Pd5Al2 (space group C2/c) by PBEsol → compression modulus 174 GPa
InAlGa2As2Sb2 (space group Cm) by PET-OMat-S (machine-learned potential) → compression modulus 49 GPa
cubic CsVN2 (space group Fd-3m) by PBEsol → compression modulus 113 GPa
VCrMnGe (space group F-43m) by PBEsol (remark: doubtful) → compression modulus 222 GPa
hexagonal La6In2Al (space group P-62m) by PBEsol → compression modulus 44 GPa
ZnHgSeTe (space group C2) by Stillinger-Weber (force field) → compression modulus 56 GPa
tetragonal TaMoWAl (space group I4/mmm) by r2SCAN → compression modulus 205 GPa
HgSiO3 (space group R-3c) by MACE-MPA-0 (machine-learned potential) → compression modulus 215 GPa
Bi3SbS2Se4 (space group Pm) by PET-OMat-S+D3(BJ) (machine-learned potential) → compression modulus 35 GPa
hexagonal V4ZnGeC2 (space group P-6m2) by PBEsol → compression modulus 186 GPa
monoclinic Cd2Zn6SeS5Te2 (space group Cm) by Stillinger-Weber (force field) → compression modulus 77 GPa
triclinic Y3In3Se2S4 (space group P1) by r2SCAN (remark: doubtful: this method may have relaxed the cell to another structure than the given one) → compression modulus 19 GPa
Cu2SnCl6 (space group R3) by SevenNet-l3i5+D3(BJ) (machine-learned potential) → compression modulus 18 GPa
tetragonal CaAg2SnS4 (space group I-42m) by PBEsol → compression modulus 53 GPa
Ga2SiTe (space group I-42d) by r2SCAN → compression modulus 57 GPa
tetragonal BaPtZn3 (space group I4mm) by PBEsol → compression modulus 63 GPa